First-principles data

W(110) (clean surface), reaction MoCl5 → MoCl4* + Cl* at a full inhibitor layer of imidazole (bound by imidazole → C3H3N2* + ½ H2; 6.1 per nm²), surface cell area 1.48 nm² / r²SCAN+rVV10 (remark: the inhibitors move aside, over an unknown barrier) / Bader net atomic charge of the reacting W at the saddle point 0.28 e / Bader net atomic charge of the reacting Mo at the saddle point 1.64 e / Bader net atomic charge of the reacting Cl at the saddle point -0.69 e